Simulation summary

ScTeI, 2D sheet; PW91 (remark: doubtful); ionization potential (IP) 5.94 eV